Calculated properties

crystal	method	remark	result
NH substituting for S in freestanding monolayer 2H-MoS2	rev-vdW-DF2	not checked against measurements	formation energy when neutral (from N2 gas, H2 gas and α-S) 0.14 eV
substitutional Cd on the In site in freestanding InSe monolayer	hybrid DFT (HSE06)	a lower bound, as the guest's own compounds aren't counted; not checked against measurements	E^f[D^0] at the In-rich limit, with hcp Cd as the Cd reservoir 1.01 eV; E^f[D^0] at the Se-rich limit, with hcp Cd as the Cd reservoir -0.28 eV
a vacancy of Ga in free-standing monolayer GaTe	r2SCAN+rVV10	not checked against measurements	formation energy for q = 0 with μ_Ga = E(bulk Ga) 2.21 eV; E^f(q = 0) at the Ga-rich limit 2.21 eV; E^f(q = 0) at the Te-rich limit 1.49 eV
W-site Ru in free-standing 2H-WSe2 single layer	hybrid DFT (HSE06)	a hybrid suits the metal reservoir poorly; a lower bound, as the guest's own compounds aren't counted; not checked against measurements	E^f[D^0] at the W-rich limit, with hcp Ru as the Ru reservoir 1.83 eV; E^f[D^0] at the Se-rich limit, with hcp Ru as the Ru reservoir -0.11 eV